Simulation summary

When Ta3NbO10 (P1) (-3% uniaxial strain along [100]) is calculated with evGW0@r2SCAN, the calculated direct band gap is 4.776 eV.

When orthorhombic Ru5Ti3 (No. 65) is calculated with DFT-PBEsol, the cell volume per atom is 14.0 Å^3/atom.

When monoclinic Co3Cu2In (No. 12) is calculated with SevenNet-0 (machine-learned potential), the lowest Γ-point phonon frequency excluding acoustic modes (imaginary reported as negative) is 106.3 cm⁻¹.

We ran DFT-r2SCAN on trigonal Mn4NbW (No. 164) ((0001) in-plane biaxial strain of +3%) (remark: doubtful: the average over energy may be far from the value at the Fermi level itself, and can even change the other way) and found that its electronic DOS in a window of about ±0.4 eV centered on the Fermi energy is 1.369 states/eV per atom.

When rhombohedral CaO8Pd4 (No. 166) ((0001) in-plane biaxial strain of -3%) is calculated with DFT-r2SCAN, the a-axis length is 6.004 Å, the c-axis length is 17.17 Å, the mass density is 5.519 g/cm3, the average nearest-neighbor distance is 2.052 Å, the shortest O–X distance (X in the first shell) is 2.009 Å and the maximum distance from O to its first-shell neighbors is 2.145 Å.

We ran rVV10 on triclinic Cl10H6Si4Sn4 (No. 2) and found that its lowest Γ-point phonon frequency excluding acoustic modes (imaginary reported as negative) is 34.05 cm⁻¹.

When tetragonal AgH6Sb (No. 123) (67% unlike-species pairs, P4/mmm ordering) is calculated with DFT-PBEsol, the calculated E_g is 0.00 eV.

When CsCl-type LaIn (Pm-3m) is calculated with DFT-PBEsol, the calculated E_g is 0.00 eV.